Simulation summary

According to DD-PBE0 on HSE06 geometries, a hydrogen–hydrogen defect pair (H_i–H_i) in A-La2O3 (charge -1, spin 1/2, about C2 symmetry, nucleus: H with 6 O at 2.55 to 2.56 Å and 6 La at 2.63 to 2.66 Å, part of the defect, 3.96 Å from the atom with the most spin) (remark: this charge is never the stable one) has an isotropic hyperfine constant a of the ¹H nucleus of 1.24 MHz, a T(¹H) (A∥ = A_iso + 2T) of 1.07 MHz and a N↑ − N↓ in the atom's Voronoi cell of 0.000 electrons.

At the r²SCAN+rVV10 level, yttrium-doped wurtzite Ga0.75Sc0.25N (4.17% of cation sites) (fully relaxed Ga34Sc12Y2N48 supercell, one special quasi-random structure) shows an effective number of nearest neighbors of Ga of 4.0, a mean Ga bond length of 1.958 Å, an effective number of nearest neighbors of Sc of 4.0, a mean Sc bond length of 2.080 Å, an effective number of nearest neighbors of Y of 4.0 and a mean Y bond length of 2.207 Å.

At the LAK on r²SCAN geometries level, an In atom (bonded to 5 O; 2.48 Å from the defect) at an O vacancy holding two H (charge 0; as two H on metals; the missing O was bonded to 4 Zn; nearest metals Zn at 1.9 Å, Zn at 2.0 Å, Zn at 2.1 Å, Zn at 2.1 Å and Zn at 3.7 Å) in amorphous In-Ga-Zn oxide (In:Ga:Zn = 1:1:4) (remark: such values missed their lab check, which had only other elements; a learned potential made the glass; includes a lasting rearrangement of the glass) shows a ¹¹⁵In quadrupolar coupling constant C_Q of 189 MHz.

At the scalar-relativistic r²SCAN level, an isolated neutral Cr–Rb atom pair (lowest-energy electronic state found) shows a highest occupied molecular orbital energy at a separation of 0.6 Å of -4.68 eV, a highest occupied molecular orbital energy at a separation of 0.7 Å of -4.58 eV, a highest occupied molecular orbital energy at a separation of 0.8 Å of -5.15 eV, a highest occupied molecular orbital energy at a separation of 0.9 Å of -4.76 eV, a highest occupied molecular orbital energy at a separation of 1 Å of -4.32 eV and a highest occupied molecular orbital energy at a separation of 1.1 Å of -4.10 eV.

At the r²SCAN+rVV10 level, polar orthorhombic (Pca21) HfO2 with Gd on 6.25% of the cation sites and compensating vacancies on 1.56% of the O sites (stress-free, one quasi-random Hf30Gd2O63 cell, single domain, axis 1 the long one and 3 along the polarization as counted from fluorite) (remark: not checked against measurements) shows a stiffness coefficient C11 of 384 GPa, a stiffness coefficient C22 of 392 GPa, a stiffness coefficient C33 of 386 GPa, a stiffness coefficient C23 of 128 GPa, a stiffness coefficient C13 of 117 GPa and a stiffness coefficient C12 of 151 GPa.

At the rev-vdW-DF2 level, AlH(CH3)(ads) → AlH(ads) + CH3(ads) on RuAl(100) with Al termination (remark: this method missed its lab check) shows an activation energy (E_a) relative to the adsorbed reactant state of 0.44 eV.

According to HSE06 on r²SCAN+rVV10 geometries, the 180° domain wall on (010) in polar orthorhombic (Pca21) ZrO2 (with the tetragonal pattern reversed and the polar layers in register, which is locally Pbca, strained across the polar axis by 0% along a and +3% along b) (remark: not checked against measurements) has a domain wall formation energy (DWE) of 25.5 mJ/m² and a barrier for the whole wall to move one step with oxygen crossing the cation plane of 251.1 mJ/m².

At the r²SCAN level, a free-standing (111) nanofilm (thickness 1.43 nm) of cubic Au (Fm-3m, cubic) (6 monolayers, 300 K, transport along [10-1], projected onto atomic spheres) shows a proportion of the total ballistic conductance G_bal in atomic plane 1, counting from the top of 17.7 %, a proportion of the total ballistic conductance G_bal in atomic plane 2, counting from the top of 16.1 % and a proportion of the total ballistic conductance G_bal in atomic plane 3, counting from the top of 16.3 %.